Calculated properties

* Mo2N (I41/amd), Ni migration by the vacancy mechanism, on Mo's site, paired with a vacancy of Mo: optB86b-vdW on r2SCAN geometries (remark: the same calculation in r2SCAN missed its lab check; the host's order may not be its lowest; the perfect host can distort, which makes this less sure; may not be converged with the cell's size; a lower path may be missing) extrinsic diffusion activation energy (fixed vacancy concentration) 2.63 eV
* β-Si3N4, P–C defect pair (P_Si–C_N), charge +1, spin 1/2, on the N site with 3 Si at a mean 1.73 Å, about Cs symmetry, nucleus: N with 1 P at 1.66 Å and 2 Si at 1.78 Å, 2.77 Å from the atom with the most spin, mean of 2 alike: HSE06 ¹⁴N Fermi contact hyperfine constant 3.56 MHz, nitrogen-14 anisotropic hyperfine parameter (A∥ − a)/2 1.28 MHz, e²Qq/h (¹⁴N) -3.17 MHz, η_EFG 0.64, local spin population from Voronoi analysis 0.019 electrons, integrated s spin density inside the atomic PAW sphere 0.001 electrons
* As in place of one Ta atom 0.8 Å below the Si-terminated TaSi2(10-12) surface, As relaxes off the site: RPBE on rescaled rev-vdW-DF2 geometries (remark: the same calculation in rev-vdW-DF2 missed its lab check on pure metals) ΔE for host + AsH3(g) → host with As in place of one Ta + 3/2 H2(g) + Ta(s) 1.11 eV
* α-Al2O3, Ga replacing Al, charge -1, spin 1/2, about C3 symmetry, nucleus: Ga with 6 O at 2.00 to 2.26 Å, part of the defect and with the most spin: r2SCAN on HSE06 geometries (remark: this charge is never the stable one; the isotropic part lacks core polarization; in a test radical the isotropic part was over 25% off the all-electron value) ⁶⁹Ga isotropic hyperfine coupling 8891 MHz, anisotropic part (A∥ − a_iso)/2 of the ⁶⁹Ga hyperfine interaction 5.10 MHz
* amorphous SiO2 with 4.1 OH per nm², RuO4 adsorbed on a full inhibitor layer of trimethoxy(propyl)silane (bound by Si(nPr)(OMe)3 + H* → SiC5H13O2* + CH4O; 2.8 per nm²), less one molecule per cell,, 1.45 nm² cell, gas at 10 Pa: transition-state theory on HSE06-D3(BJ)//r2SCAN+rVV10 (remark: not checked against measurements; one patch of a glass that a learned potential made; the slab has a lower form; with estimated vibrations) log10 of the equilibrium fractional coverage by the intact molecule at 250 °C, ignoring reactions -5.6
* Cu(100)-supported Pt4 cluster, adsorbed without reacting with the surface: RPBE (remark: the same calculation in r2SCAN+rVV10 missed its lab check; a larger cell may hold a lower, longer shape) energy of the heaped or upright form less the flat-lying form 1.21 eV
* tungsten at the Σ7 (0001) twist grain boundary in hexagonal close-packed ruthenium, solute concentration at the boundary of 1 atom/1.33 nm²: r2SCAN (remark: only its sign was checked against measurements) Rice-Wang ΔW_sep per solute, no solute migration to a better surface site after cleavage (< 0 embrittling) 0.21 eV, Δ(2γ_int), solute left at its as-cleaved site 0.03 J m⁻²
* aqueous conversion of [HfCl3(H2O)5]⁺ (dodecahedral, singlet) to [HfCl3(H2O)4]⁺ (pentagonal bipyramidal, singlet), reaction balanced with liquid water: PBE0-D3(BJ)/SMD//B3LYP-D4 with no outer waters (remark: not checked against measurements) change in standard Gibbs free energy at 25 °C -21.1 kJ mol⁻¹
* clean GaN(000-1)-(2×2) with Ga adatoms, reaction N2H4(g) → N2H3* + H* (dissociative adsorption; N2H3 goes to the Ga adatom and H to the N rest atom) at an adatom and the nearest rest atom (bare Ga and bare N), 1.05 nm² slab cell: RPBE//r2SCAN+rVV10 (remark: not checked against measurements) adsorption energy before reaction (negative if bound) -1.08 eV, reaction energy relative to the separated reactants -2.25 eV
* clean Cu(111) vs. methylated amorphous SiO2 as a proxy for SiOCH, with Si-CH3 and OH densities of 2.8 and 1.4 nm⁻², initial uptake of RuO4 after the inhibitor 2,2,6,6-tetramethyl-3,5-heptanedione (enol) (100 Pa; a layer with a one-molecule gap in each cell wherever it stays), P_prec = 10 Pa: transition-state theory on optB88-vdW//r2SCAN+rVV10 (no better than guessing on published processes) (remark: r2SCAN+rVV10 missed its lab check on sticking probabilities; first steps on ideal surfaces, not a film's selectivity; one patch of a glass that a learned potential made; the slab may have a lower form; this approach missed its lab check on selectivity; uptake on Cu(111) may be too high; uptake on SiOCH may be too low) log10 of the ratio of the uptake rate on Cu(111) to that on SiOCH at 150 °C 12.0, log10 of the ratio of the uptake rate on Cu(111) to that on SiOCH at 250 °C 10.5, log10 of the ratio of the uptake rate on Cu(111) to that on SiOCH at 350 °C 9.5
* isolated system of one neutral oxygen atom and one neutral palladium atom, zero of energy at infinitely separated atoms, lowest electronic state obtained: scalar-relativistic Hartree-Fock (remark: not checked against measurements) E_int at R = 0.5 Å 741.4 eV, E_int at R = 0.6 Å 399.1 eV, E_int at R = 0.7 Å 219.9 eV, E_int at R = 0.8 Å 126.5 eV, E_int at R = 0.9 Å 75.52 eV, E_int at R = 1 Å 45.58 eV
* acac ligand transfer from adsorbed Mo(acac)2 to the Mo(321) surface leaving adsorbed Mo(acac), acac: acetylacetonate: rev-vdW-DF2 (remark: this method missed its lab check; an earlier saddle may be higher) ETS − EIS, with the adsorbed reactant as initial state 0.38 eV